Ag2Al3 [R-3m] / OFR2 / density of electronic states g(E) within roughly 0.4 eV on either side of the Fermi level: 0.308 states/eV per atom
Cr4GeSe8 [F-43m], neutral Se-on-Cr antisite, 26-atom cell / r2SCAN+rVV10 / density of electronic states g(E) within roughly 0.4 eV on either side of the Fermi level: 0.146 states/eV per atom / DOS spin polarization near E_F: 19.12 % / total spin magnetic moment of the cell: 20.2 μ_B / largest on-site spin moment: 2.991 μ_B
Hf2TeSe5 [Pm] / rVV10 / density of electronic states g(E) within roughly 0.4 eV on either side of the Fermi level: 0.218 states/eV per atom / G_Hill: 20.22 GPa / Young's modulus E in the Hill approximation: 51.77 GPa / highest Gamma-point phonon wavenumber of the calculated cell: 216.6 1/cm / alloy formation enthalpy from the P-1 parent compounds HfTe3 and HfSe3: -8.041 meV per atom / Poisson's ratio ν_H in the Hill approximation: 0.280
Ta13Mo3 [Amm2], neutral He interstitial, 32-atom cell / HSE06 / density of electronic states g(E) within roughly 0.4 eV on either side of the Fermi level: 0.826 states/eV per atom
TiV2Si6 [C222], Cr incorporated on the vanadium sublattice, 1 in every 8 substituted / HSE06 / density of electronic states g(E) within roughly 0.4 eV on either side of the Fermi level: 0.256 states/eV per atom
Cu3Zn [C2/m], neutral Cu antisite on the Zn site, 32-atom supercell / vdW-DF-C09 / density of electronic states g(E) within roughly 0.4 eV on either side of the Fermi level: 0.266 states/eV per atom
Co3NiP4 [Pm], Fe incorporated on the Co sublattice (site 1 of 3), 1 in every 12 substituted / PBEsol / density of electronic states g(E) within roughly 0.4 eV on either side of the Fermi level: 0.519 states/eV per atom
Ca3Zn2Ga [P-3m1] / WC / density of electronic states g(E) within roughly 0.4 eV on either side of the Fermi level: 0.557 states/eV per atom
Ti4Rh3Co [P4/mmm], Hf incorporated on the Ti sublattice (13-fold site), 1 in every 16 substituted / r²SCAN / density of electronic states g(E) within roughly 0.4 eV on either side of the Fermi level: 0.933 states/eV per atom / DOS spin polarization near E_F: 6.52 % / largest on-site spin moment: 1.474 μ_B
Ag8CuIn3 [P3m1] / PBEsol / density of electronic states g(E) within roughly 0.4 eV on either side of the Fermi level: 0.284 states/eV per atom
Ca2InGaN2 [P4mm], Al incorporated on the Ga sublattice, 1 in every 4 substituted / v2-sregTM / density of electronic states g(E) within roughly 0.4 eV on either side of the Fermi level: 0.117 states/eV per atom
Ti2WAl [Fm-3m], neutral Al antisite on the W site, 32-atom supercell / LDA / density of electronic states g(E) within roughly 0.4 eV on either side of the Fermi level: 0.634 states/eV per atom
WCr [Pm-3m] / WC / density of electronic states g(E) within roughly 0.4 eV on either side of the Fermi level: 0.567 states/eV per atom
Zr2Ta2MoC5 [Cm], B incorporated on the C sublattice (next to 6 Ta), 1 in every 15 substituted / vdW-DF / density of electronic states g(E) within roughly 0.4 eV on either side of the Fermi level: 0.315 states/eV per atom
fluorite-type CoSi2 [Fm-3m], Cd incorporated on the Si sublattice, 6.25% Cd-doped / PBEsol / density of electronic states g(E) within roughly 0.4 eV on either side of the Fermi level: 0.438 states/eV per atom
Ca2TaPt3Si4 [P-4m2], neutral Si vacancy (site 1 of 3), 40-atom supercell / LDA / density of electronic states g(E) within roughly 0.4 eV on either side of the Fermi level: 0.438 states/eV per atom
PdAu3Cu2In3 [P-62m] / HSE06 / density of electronic states g(E) within roughly 0.4 eV on either side of the Fermi level: 0.264 states/eV per atom
MgAg2In [Fm-3m] / HSE06 / density of electronic states g(E) within roughly 0.4 eV on either side of the Fermi level: 0.192 states/eV per atom
K2TaSnO6 [Fm-3m], Sb incorporated on the Sn sublattice, 1 in every 4 substituted / r2SCAN+D3(BJ)+SOC / density of electronic states g(E) within roughly 0.4 eV on either side of the Fermi level: 0.422 states/eV per atom
gupeiite (Fe3Si), Sn incorporated on the Fe sublattice (next to 8 Fe), 1 in every 24 substituted / r²SCAN / density of electronic states g(E) within roughly 0.4 eV on either side of the Fermi level: 0.767 states/eV per atom / DOS spin polarization near E_F: -47.05 % / total spin magnetic moment of the cell: 50.22 μ_B / largest on-site spin moment: 2.740 μ_B
Nb2W2S5Te3 [P3m1], vanadium incorporated on the Nb sublattice (site 2 of 2), 1 in every 6 substituted / rVV10 / density of electronic states g(E) within roughly 0.4 eV on either side of the Fermi level: 0.424 states/eV per atom / largest on-site spin moment: 1.030 μ_B
LaPd4Al [Cmmm], Sc substituting for La, 1 in 6 / r2SCAN+SOC / density of electronic states g(E) within roughly 0.4 eV on either side of the Fermi level: 0.361 states/eV per atom
Ag2SnSbTe4 [P2/m] / PBEsol / density of electronic states g(E) within roughly 0.4 eV on either side of the Fermi level: 0.328 states/eV per atom
Mg4Zr4Pd3AuIn4 [P-43m] / r²SCAN (remark: doubtful) / density of electronic states g(E) within roughly 0.4 eV on either side of the Fermi level: 0.387 states/eV per atom
Cr4AgZnS8 [I-4m2], neutral Zn antisite on the Cr site, 28-atom supercell / HSE06 / density of electronic states g(E) within roughly 0.4 eV on either side of the Fermi level: 0.230 states/eV per atom / DOS spin polarization near E_F: 53.89 % / total spin magnetic moment of the cell: 18.13 μ_B / largest on-site spin moment: 2.906 μ_B
Fe3Co4NiB4 [Cm], Mn incorporated on the Fe sublattice (next to 4 B, 5 Co, 3 Fe and 3 Ni), 1 in every 9 substituted / PBEsol / density of electronic states g(E) within roughly 0.4 eV on either side of the Fermi level: 0.886 states/eV per atom / DOS spin polarization near E_F: -37.39 % / total spin magnetic moment of the cell: 29.55 μ_B / largest on-site spin moment: 2.214 μ_B
HfV3Al2C2 [P3m1], neutral V vacancy (site 3 of 3), 32-atom cell / HSE06 / density of electronic states g(E) within roughly 0.4 eV on either side of the Fermi level: 0.359 states/eV per atom
Fe2PdNi [I4/mmm] / PBEsol / density of electronic states g(E) within roughly 0.4 eV on either side of the Fermi level: 0.747 states/eV per atom / DOS spin polarization near E_F: -41.76 % / largest on-site spin moment: 2.772 μ_B
Sc5Co2Te [Fmmm] / WC / density of electronic states g(E) within roughly 0.4 eV on either side of the Fermi level: 0.985 states/eV per atom
UCoGa5 [P4/mmm], Ni incorporated on the Co sublattice, 1 in every 4 substituted / r2SCAN+rVV10 / density of electronic states g(E) within roughly 0.4 eV on either side of the Fermi level: 0.828 states/eV per atom
YPt3Ni2 [P6/mmm] / rev-vdW-DF2 / density of electronic states g(E) within roughly 0.4 eV on either side of the Fermi level: 0.871 states/eV per atom
Fe8Pt [I4/mmm] / PBEsol / density of electronic states g(E) within roughly 0.4 eV on either side of the Fermi level: 0.909 states/eV per atom / DOS spin polarization near E_F: 5.50 % / largest on-site spin moment: 2.475 μ_B